With r2SCAN+rVV10, we obtain for the reaction Ni* + Cl* + HNMe2(g) → Ni(NMe2)* + HCl(g) at a top Ni atom (originally bonded to 5 Cl) on NiCl$_{2}$ (10$\bar{1}$4) (1.44 nm² cell) (remark: not checked against measurements) a ΔE$_{uptake}$ of the ligand of 0.63 eV.

With r2SCAN+rVV10, we obtain for the reaction Ti* + F* + HCl(g) → TiCl* + HF(g) at a top Ti atom (originally bonded to 4 O and 2 F) on fluorinated anatase TiO2(101), with 10.3 F per nm² (1.16 nm² cell) (remark: not checked against measurements) a ΔE$_{uptake}$ of the ligand of 0.21 eV.

With rev-vdW-DF2//r2SCAN+rVV10, we obtain for the reaction AlI* + F* + SiI4(g) → AlI2* + SiFI3(g) at a top Al atom (originally bonded to 3 F and 3 O) on (0001) surface of fluorinated α-Al$_{2}$O$_{3}$, 10.2 F atoms/nm² (in a rebuilt form of the surface, 1.37 nm² cell) (remark: not checked against measurements; a state may be metastable; the starting site has a lower form; the surface has many rebuilt forms, and lower ones may exist) a ΔE$_{uptake}$ of the ligand of -0.14 eV.

Calculations on the reaction In* + F* + HNMe2(g) → In(NMe2)* + HF(g) at a top In atom (originally bonded to 3 O and 3 F) on fluorinated bixbyite In$_{2}$O$_{3}$(111) with 3.4 F/nm² (1.78 nm² cell) with ωB97M-V//r2SCAN+rVV10 (remark: not checked against measurements) yield a ΔE$_{uptake}$ of the ligand of 0.75 eV.

Calculations on the reaction AlCl* + F* + HCl(g) → AlCl2* + HF(g) at a top Al atom (originally bonded to 5 F) on amorphous AlF$_{3}$ (1.39 nm² cell) with rev-vdW-DF2//r2SCAN+rVV10 (remark: not checked against measurements; one site of one small amorphous model) yield a ΔE$_{uptake}$ of the ligand of 0.44 eV.

Calculations on the reaction AlH* + F* + H2(g) → AlH2* + HF(g) at a top Al atom (originally bonded to 4 F and 2 O) on amorphous AlOF (in a rebuilt form of the surface, 1.39 nm² cell) with rev-vdW-DF2//r2SCAN+rVV10 (remark: not checked against measurements; a state may be metastable; one site of one small amorphous model) yield a ΔE$_{uptake}$ of the ligand of 2.07 eV.

Calculations on the reaction Hf(hfac)2* + F* + Hhfac(g) → Hf(hfac)3* + HF(g) at the added Hf atom (originally bonded to 6 F) on HfF$_{4}$(100) with a single HfF$_{4}$ unit added (1.52 nm² cell) with r2SCAN+rVV10 (remark: not checked against measurements; a state may be metastable; crowded by its periodic images) yield a ΔE$_{uptake}$ of the ligand of 0.29 eV.

Calculations on the reaction Sn(py)* + pyridine(g) → Sn(py)2* (py = pyridine) at a top Sn atom (originally bonded to 6 F) on SnF$_{4}$ (001) (1.65 nm² cell) with ωB97M-V//r2SCAN+rVV10 (remark: not checked against measurements; a state may be metastable) yield a ΔE$_{uptake}$ of the ligand of -0.77 eV.

Calculations on the reaction GaCl* + F* + SiCl4(g) → GaCl2* + SiFCl3(g) at the added Ga atom (originally bonded to 6 F) on GaF3(01-12) with one added GaF3 unit (2.01 nm² cell) with HSE06-D3(BJ)//r2SCAN+rVV10 (remark: not checked against measurements) yield a ΔE$_{uptake}$ of the ligand of -0.70 eV.

Calculations on the reaction MgI* + Cl* + HI(g) → MgI2* + HCl(g) at a top Mg atom (originally bonded to 5 Cl) on MgCl$_{2}$ (10$\bar{1}$4) (1.56 nm² cell) with r2SCAN+rVV10 (remark: not checked against measurements) yield a ΔE$_{uptake}$ of the ligand of 0.17 eV.

Calculations on the reaction Mo* + CO(g) → Mo(CO)* at the added Mo atom (originally bonded to 4 Mo) on Mo(110) with one atom added on the surface (1.75 nm² cell) with r2SCAN+rVV10 (remark: not checked against measurements) yield a ΔE$_{uptake}$ of the ligand of -2.42 eV.

With ωB97M-V//r2SCAN+rVV10, we obtain for the reaction Zr* + F* + HI(g) → ZrI* + HF(g) at a top Zr atom (originally bonded to already come out onto the surface, 6.4 Å from its site, and has 6 F) on fluorinated monoclinic ZrO2(-111), with 18.0 F per nm² (in a rebuilt form of the surface, 1.33 nm² cell) (remark: not checked against measurements; the surface has many rebuilt forms, and lower ones may exist; the surface is metastable, as it has a lower form) a ΔE$_{uptake}$ of the ligand of 0.36 eV.

With ωB97M-V//r2SCAN+rVV10, we obtain for the reaction Zr(acac)3* + Hacac(g) → Zr(acac)4* + H* (on O) at a top Zr atom (originally bonded to 6 O) on clean ($\bar{1}$11)-oriented slab of monoclinic ZrO$_{2}$ (1.33 nm² cell) (remark: not checked against measurements; a state may be metastable; crowded by its periodic images) a ΔE$_{uptake}$ of the ligand of -1.30 eV.

With r2SCAN+rVV10, we obtain for the reaction Zn* + F* + Al(CH3)3(g) → Zn(CH3)* + AlF(CH3)2(g) at a top Zn atom (originally bonded to 4 F and 1 O) on fluorinated wurtzite ZnO(10-10), with 11.9 F per nm² (1.34 nm² cell) (remark: not checked against measurements; the surface is metastable, as it has a lower form) a ΔE$_{uptake}$ of the ligand of -0.71 eV.

Calculations on the reaction In(NMe2)* + F* + HNMe2(g) → In(NMe2)2* + HF(g) at a top In atom (originally bonded to 6 F) on InF$_{3}$ (01$\bar{1}$2) (1.17 nm² cell) with r2SCAN+rVV10 (remark: not checked against measurements) yield a ΔE$_{uptake}$ of the ligand of 0.83 eV.

Calculations on the reaction ZrBr* + F* + HBr(g) → ZrBr2* + HF(g) at a top Zr atom (originally bonded to 6 F) on β-ZrF4(-111) (1.80 nm² cell) with RPBE//r2SCAN+rVV10 (remark: not checked against measurements; a state may be metastable) yield a ΔE$_{uptake}$ of the ligand of 0.86 eV.

With HSE06-D3(BJ)//r2SCAN+rVV10, we obtain for the reaction HfCl* + F* + HCl(g) → HfCl2* + HF(g) at a top Hf atom (originally bonded to 5 F and 1 O) on amorphous HfO$_{2}$ surface with an F coverage of 6.7 nm⁻² (1.19 nm² cell) (remark: not checked against measurements; a state may be metastable; one patch of a glass that a learned potential made; the surface is metastable, as it has a lower form) a ΔE$_{uptake}$ of the ligand of 0.14 eV.

Calculations on the reaction Ga(HCOO)2* + HCOOH(g) → Ga(HCOO)3* + H* (on O) at a top Ga atom (originally bonded to 3 O) on bare β-Ga2O3(010) (1.37 nm² cell) with HSE06-D3(BJ)//r2SCAN+rVV10 (remark: not checked against measurements; a state may be metastable; the surface is metastable, as it has a lower form) yield a ΔE$_{uptake}$ of the ligand of -1.96 eV.

Calculations on the reaction Mn* + Cl* + Hacac(g) → Mn(acac)* + HCl(g) at a top Mn atom (originally bonded to 5 Cl) on MnCl$_{2}$ (10$\bar{1}$4) (1.58 nm² cell) with ωB97M-V//r2SCAN+rVV10 (remark: not checked against measurements) yield a ΔE$_{uptake}$ of the ligand of 0.09 eV.

With ωB97M-V//r2SCAN+rVV10, we obtain for the reaction AlCl* + F* + SiCl4(g) → AlCl2* + SiFCl3(g) at a top Al atom (originally bonded to 3 N and 3 F) on AlN(0001), with three F for every four top Al atoms (1.33 nm² cell) (remark: not checked against measurements; the polar slab has an unscreened field) a ΔE$_{uptake}$ of the ligand of -0.58 eV.

Calculations on the reaction Co(HCOO)* + HCOOH(g) → Co(HCOO)2* + H* (on O) at a top Co atom (originally bonded to 5 O) on clean CoO(100) (1.42 nm² cell) with rev-vdW-DF2//r2SCAN+rVV10 (remark: not checked against measurements; a structure isn't fully relaxed; its electronic state is in doubt) yield a ΔE$_{uptake}$ of the ligand of -1.73 eV.

Calculations on the reaction Mg* + CF3COOH(g) → Mg(CF3COO)* + H* (on O) at a top Mg atom (originally bonded to 5 O) on bare MgO(100) (1.41 nm² cell) with RPBE//r2SCAN+rVV10 (remark: not checked against measurements) yield a ΔE$_{uptake}$ of the ligand of -0.70 eV.

Calculations on the reaction ScCl2* + F* + SiCl4(g) → ScCl3* + SiFCl3(g) at a top Sc atom (originally bonded to 5 F) on (100) ScF$_{3}$ at the fivefold site (1.62 nm² cell) with ωB97M-V//r2SCAN+rVV10 (remark: not checked against measurements; a state may be metastable) yield a ΔE$_{uptake}$ of the ligand of -0.22 eV.

With r2SCAN+rVV10, we obtain for the reaction Y* + Htfac(g) → Y(tfac)* + H* (on O) (tfac = trifluoroacetylacetonate) at a top Y atom (originally bonded to 5 O) on bare bixbyite Y2O3(111) (1.94 nm² cell) (remark: not checked against measurements; a state may be metastable) a ΔE$_{uptake}$ of the ligand of -3.46 eV.